1. 4H-carborundum, H-C pair (H(i)–C(i)), minimum-energy configuration at every charge state: DD-r²SCAN (remark: not checked against measurements) relaxation volume (charge +1, Fermi level at the valence band top) 13.3 Å³, relaxation volume (charge +1, Fermi level at the conduction band bottom) 13.8 Å³, slope of the formation energy with tensile biaxial strain in the (001) plane (charge +1, Fermi level at the valence band top) -385 meV/%, slope of the formation energy with tensile strain under uniaxial stress along [100] (charge +1, Fermi level at the valence band top, minimum over orientations) -186 meV/%, slope of the formation energy with tensile strain under uniaxial stress along [100] (charge +1, Fermi level at the valence band top, maximum over orientations) -88 meV/%
2. hydroxylated β-Ga2O3(010), with 5.8 terminal OH and 5.8 bridging OH per nm², etch step *Ga + *OH + HCl(g) → *Ga-Cl + H2O(g) (HCl turning OH into H2O), 1.37 nm² slab model: r²SCAN+rVV10 (remark: not checked against measurements; no saddle was found) activation barrier (from the start of the path) 0.00 eV, overall barrier (largest rise from any state to a later one, desorption included) 0.90 eV
3. Ir(c-CCHCHCHCH)(CH2CHCHCH2) adsorbate on the (111) facet of Ir: rev-vdW-DF2 net Bader charge on the adsorbate -0.21 e, work function change on adsorption (one adsorbate per 1.61 nm²) -1.14 eV, highest harmonic wavenumber of the adsorbate 3099 cm-1
4. pristine MgO(100) after adsorption of 0.7 HBr/nm², reaction HBr(g) → HBr(surface, split or whole), A = 1.41 nm² per surface cell: RPA@PBEsol//r²SCAN+rVV10 (remark: not checked against measurements) mean reaction energy (from zero up to this coverage) -1.27 eV
5. wurtzite ZnO alloyed with Be at 25% of the cation sites, film orientation (0001), -3% biaxial strain, Zn36Be12O48 simulation cell, one quasi-random structure: LDA (remark: not checked against measurements) longitudinal sound speed along c at open circuit 7.46 km/s
6. gaseous PCl2(NHMe), name: dichloro(methylamino)phosphine: ωB97M-V//ωB97X-D3(BJ) P 3p share of the extra electron's orbital in the fragmented anion 65 %, N 2p share of the extra electron's orbital in the fragmented anion 18 %, Cl 3p share of the extra electron's orbital in the fragmented anion 11 %, root-mean-square radius of the extra electron's orbital in the fragmented anion 1.9 Å
7. c-boron monophosphide, La incorporated on the B sublattice (La(B)), uncharged defect, lanthanum relaxed away from the ideal site: r2SCAN (remark: rough, as an atom is too loosely held to be harmonic) on-site force constant of La (softest direction) 8.5 eV/Å², on-site force constant of La (intermediate direction) 19.3 eV/Å², on-site force constant of La (stiffest direction) 22.4 eV/Å²
8. free sheet of graphene, one impact of a neutral 25 eV Ar atom, incident along the normal, on a line that passes 1.10 Å from C at the top and 1.11 Å from C at the top, slab at 0 K, at the moment of the greatest force on the projectile: r2SCAN (remark: not checked against measurements; one trajectory, not a mean) potential energy (relative to the slab at rest and the projectile far away) 13.87 eV
9. amorphous Al2O3 with 7.2 OH per nm², reaction OH* + BuCCH → C6H9* + H2O (BuCCH = 1-hexyne), 1.11 nm² cell: ωB97M-V//r²SCAN+rVV10 (remark: r2SCAN+rVV10 missed its lab check on barriers; one patch of a glass that a learned potential made; the slab has a lower form) transition-state energy (relative to the separated reactants) 0.37 eV
10. reaction Al(CH3CH(CH2)CH3)3(g) + IrH(PF3)4(g) → IrAl(s) + 3 CH3C(CH2)CH3(g) + 4 PF3(g) + 2 H2(g): rev-vdW-DF2 (remark: this method missed its lab check, putting depositions too far uphill) electronic reaction energy 2.22 eV, reaction free energy with each gas at 1 bar (200 °C) -3.50 eV, reaction free energy with each gas at 1 bar (300 °C) -4.54 eV, reaction free energy with each gas at 1 bar (400 °C) -5.58 eV
11. β-Si3N4(0001) with 6.0 NH2 and 6.0 NH per nm², etch step (*N)2(*NH)Hf(NH2) + HF(g) + H2O(g) → (*N)2(*NH)HfF + H2O(g) + NH3(g) (HF replacing NH2, with H2O as the proton's relay; Hf in place of the reacting Si atom; the site also has a dative bond to *NH), 1.50 nm² cell: r²SCAN+rVV10 (remark: the saddle covers only a later part of the step; the saddle may be that of another motion) Hf-F distance at the transition state (a bond that the reaction forms) 2.00 Å, O-H distance at the transition state (a bond that the reaction forms) 0.97 Å, N-H distance at the transition state (a bond that the reaction forms) 1.02 Å, F-H distance at the transition state (a bond that the reaction breaks) 1.84 Å, O-H distance at the transition state (a bond that the reaction breaks) 2.29 Å, Hf-N distance at the transition state (a bond that the reaction breaks) 3.38 Å
12. clean NiAl(110) surface, Cl atom (in C2H6ClSi; bonded to Si, and to Al of the surface) of reacted SiMe2Cl2 (split into C2H6ClSi (on Al and Ni) and Cl (on Al and Ni)), at a coverage of 1.08/nm²: RPBE ΔSCF on r²SCAN+rVV10 geometries (remark: not checked against measurements; other products may be lower) core-level Cl 2p3/2 binding-energy shift (relative to Cl bonded to Si in gaseous SiMe2Cl2, after adding the adsorbate-free surface's work function) -1.98 eV
13. zincblende GeSi, Pb incorporated on the Si sublattice (Pb(Si)), ordered structure, neutral defects at 1 × 10²⁰ cm⁻³, 300 K, RTA: PBEsol (partly with r²SCAN force constants) + T-matrix and Boltzmann transport (remark: the same calculation in r2SCAN missed its lab check; the real, disordered material conducts heat much less well) phonon frequency (below which 50% of the heat is carried) 2.3 THz, phonon mean free path (below which 50% of the heat is carried) 110 nm
14. antiphase boundary on (0 0 1) with displacement vector 1/2[1 -1 0] in L12 Al3Lu: r2SCAN radius of the largest interstitial hole, to the nearest nucleus 2.09 Å
15. fcc Cu(111) / 6 atomic planes of Ta-terminated anti-CdI2-type Ta2N(0001) / fcc Cu(111) junction, stack listed bottom to top, 13:9:13 surface unit cells, maximum strain 0.8%, twist between close-packed rows of successive crystals 14° then 14°, leads aligned: RPBE (remark: the same calculation in r2SCAN missed its lab check; an idealized interface) work of adhesion (between the Ta2N and the upper Cu) 3.22 J/m²
16. CoSi2 (Fm-3m), cleavage on the (111) plane, fluorite-type structure, cut between atomic planes 1.53 Å apart, with Si outermost on both sides: r2SCAN traction (at a rigid opening of 1.4 Å) 8.17 GPa, traction (at a rigid opening of 1.9 Å) 2.68 GPa, traction (at a rigid opening of 2.6 Å) 1.37 GPa, traction (at a rigid opening of 3.6 Å) 0.42 GPa